compound	space group	case	functional	remark	result
ZnRhF5	C2/c	O on F's site, site 4e at 0 0.12 0.25	r2SCAN with HSE06 band edges	further charges may be stable	no. of unpaired electrons for defect charge 0 1; no. of unpaired electrons for defect charge -1 0.00
Ti2In5	P4/mbm	(110) facet, terminated by TiIn2 over 2 In	r²SCAN	-	vacuum work function 4.22 eV
SrSnS3	Pnma	antisite strontium on the tin sublattice	HSE	further charges may be stable	(0/2-) CTL above the VBM 1.32 eV; (0/2-) CTL below the CBM 0.28 eV
Ba3BiRuIrO9	Cc	(110) facet, terminated by BaBi0.5 (out of Ba2Bi2) over O and 2 O, from the bulk band edges	HSE	-	IP 3.80 eV